Q: What does harmonic free energies on r2SCAN+rVV10//rev-vdW-DF2 give for an overlayer of NO on Si-terminated Mo$_{5}$Si$_{3}$(110) (supercell area of 1.01 nm²) (remark: not checked against measurements; rough, and ignores reactions)?
A: The equilibrium surface density of the adlayer, 400 °C, 10 Pa NO is 4.0 per nm².